DFT results

MgLa2TiO6 (space group P21/c) was studied in GGA-PBEsol, where its calculated band-gap energy equals 3.25 eV.
The (010) surface of ZnBi (space group Pbca) (7.9 Å film) was studied in DFT-LDA, where its calculated band-gap energy equals 0.22 eV.
Na₂SeO₄ (space group #70) was studied in HSE06@PBE, where its calculated band-gap energy equals 5.68 eV.
A thin (001)-oriented layer of WGeSi (t_film ≈ 12 Å, surface ∥ parent {110}_tet, Hf replacing the outermost Ge) was studied in GGA-PBEsol, where its calculated band-gap energy equals 0.00 eV.
MoSn2 (space group P6222) was studied in HSE06@PBE, where its calculated band-gap energy equals 0.69 eV.
anti-ThCr2Si2-type La₂BiO₂(100) surface (4.1 Å thick layer) was studied in r2SCAN meta-GGA, where its calculated band-gap energy equals 0.00 eV.
Within r2SCAN meta-GGA, a freestanding sheet of Mn₂PAsS₆ (space group #8) (1-layer) is found to have a calculated band-gap energy of 0.00 eV.
Within HSE06@PBE, Cs3RbCl2Br2 (space group I4/mmm) is found to have a calculated band-gap energy of 5.52 eV.